Calculated properties

In4AlSb5 [No. 8] by vdW-DF-C09 (remark: doubtful: it includes the strain energy of another functional's geometry) => E_f -0.07 eV/atom
Co2Cu2Al [No. 44] by PET-OMat-S (machine-learned potential) => E_f -0.09 eV/atom
Pb2SSe [No. 12] by GGA-PBE (remark: doubtful: it includes the strain energy of another functional's geometry) => E_f -0.53 eV/atom
Sr2ZrTiO6 [No. 99] by r²SCAN => E_f -3.54 eV/atom
Mn2NiO3 [No. 164] by GGA-PBE (remark: doubtful: it includes the strain energy of another functional's geometry) => E_f -0.98 eV/atom
SiGe3P4Br4 [No. 5] by PET-MAD-S 1.6 (machine-learned potential) (remark: doubtful: it includes the strain energy of another functional's geometry) => E_f 0.02 eV/atom
Hf2MoWFe8 [P3m1] by GGA-PBEsol (remark: doubtful) => E_f -0.17 eV/atom
In6C3Te2S [No. 8] by GGA-PBEsol (remark: doubtful: it includes the strain energy of another functional's geometry) => E_f 0.43 eV/atom
Ge5Si [I-4m2] by LDA (remark: doubtful: it includes the strain energy of another functional's geometry) => E_f 0.03 eV/atom
SnGeSi2O8 [No. 1] by GGA-PBEsol => E_f -2.13 eV/atom
SiSbAsO7 [No. 173] by GGA-PBEsol => E_f -1.37 eV/atom
Pb4SOSeTe [No. 10] by MACE-MPA-0 (machine-learned potential) => E_f -0.54 eV/atom